Task: estimate the B2GP-PLYP-D3(BJ)//ωB97X-D3(BJ) result for the gas-phase dissociative ionization e⁻ + SiCpMe → SiMe⁺ + Cp + 2 e⁻ (remark: not checked against measurements).
Answer: thermochemical reaction threshold ΔE(0 K) 10.01 eV

Task: estimate the ωB97M-V//ωB97X-D3(BJ) result for the gas-phase dissociative ionization e⁻ + Hf(NMe2)4 → Hf(NMe2)3 + NMe2⁺ + 2 e⁻ (remark: not checked against measurements; a ground state's spin is unsure; the ion is taken intact, though it has a lower isomer).
Answer: thermochemical reaction threshold ΔE(0 K) 12.97 eV

Q: What does B2GP-PLYP-D3(BJ)//ωB97X-D3(BJ) give for the gas-phase dissociative ionization e⁻ + SiF3(SMe) → SiF2(SMe)⁺ + F + 2 e⁻ (remark: not checked against measurements)?
A: The thermochemical reaction threshold ΔE(0 K) is 14.29 eV.

Task: estimate the CCSD(T)//ωB97X-D3(BJ) result for the gas-phase dissociative electron attachment e⁻ + Ru(allyl)I → RuI⁻ + allyl (remark: not checked against measurements).
Answer: thermochemical reaction threshold ΔE(0 K) 1.59 eV